formula  space group  case  functional  remark  result
Si₂H₆(ads) on Si-terminated t-MoSi₂(112) (O precoverage = 12.1 nm⁻²)  -  A = 1.24 nm²  RPBE//rev-vdW-DF2  the same calculation in rev-vdW-DF2 missed its lab check on clean surfaces; the surface itself rearranges; the layer has a lower arrangement that the search missed; may include a further rebuilding of the surface; it binds differently on the clean surface  change in adsorption energy relative to the clean surface (positive = weaker binding) -0.11 eV
Ru substituting for one Mo atom in the first layer of the Mo(100) surface  -  -  RPBE on rescaled rev-vdW-DF2 geometries  the same calculation in rev-vdW-DF2 missed its lab check on pure metals  substitution energy of Ru for Mo relative to bulk Ru and bulk Mo -0.45 eV; segregation energy E_seg with respect to the same type of site at a depth of 4.6 Å (negative if this site is favoured) -0.85 eV
monoclinic ZrO₂(010) slab contacted on both sides by TiN(001), with a surplus of 5.5 O atoms nm⁻²  -  added O atom (bonded to 1 Ti at 1.76 Å and 1 Zr at 2.00 Å with an angle of 135°; 1.8 Å into the monoclinic ZrO2(010) from the electrode's outer plane) at interstitial O (1.8 Å into the monoclinic ZrO2(010) from the electrode's outer plane) in a stack  LAK ΔSCF on r2SCAN geometries  atoms' shifts narrowly missed their lab check; one small model of the interface; includes a wider rearrangement of the stack; the oxide's binding energies are probably too high  O 1s XPS peak position in binding energy (E_F = 0, calibrated to one measured peak) 529.34 eV
indium gallium zinc oxide  P2/m, #10  interstitial Au diffusion, with its cations ordered, path: the lowest for long-range travel along one line, charge +1  HSE06  depends on the cell's size; a rival form or path lies close; not checked against measurements  minimum eigenvalue of ΔP_ij = P_ij(saddle) − ⟨P_ij(ground state)⟩, averaged over orientations, P being the elastic dipole tensor (positive for expansion) -16.1 eV; ΔP_2 (ΔP_1 ≤ ΔP_2 ≤ ΔP_3), principal values of the saddle-point elastic dipole minus the orientation-averaged ground-state dipole, positive = expansive -4.4 eV; highest principal value of the activation elastic dipole tensor (saddle point minus orientation-averaged ground state, positive for expansion) 1.7 eV